formula & case & method & remark & Al–O nearest-neighbour bond length for charge -2 [Å] & aluminum displacement from the lattice site in the -2 charge state [Å] \\
\hline
alpha-molybdic anhydride & Al(Mo) defect & r2SCAN+rVV10 & this charge state isn't settled & 1.79 & 0.16 \\